When W-site Ta (10-fold site) in Al4W (No. 8) (1 out of 6) is calculated with DFT (r2SCAN), the energy of substitution is 0.19 eV.
When the MoV2Ge6 (001) surface (No. 21) (film thickness 6.6 Å) is calculated with LDA+SOC, the calculated electronic band gap is 0.00 eV.